Simulation summary

We ran r2SCAN+rVV10 on the reaction SiHCl(g) → SiHCl* (addition to dangling bonds; the Si atom bridges the two sites) at two neighbouring rebonded atoms at a step's foot (bare Si and bare Si) on H-covered Si(001)-(2×1) with rebonded SB step edges, apart from the reacting sites (4.73 nm² cell) (remark: not checked against measurements; its electronic state is in doubt; one of the step's bonds has already formed) and found that its E_ads before reaction (negative = bound) is -2.28 eV.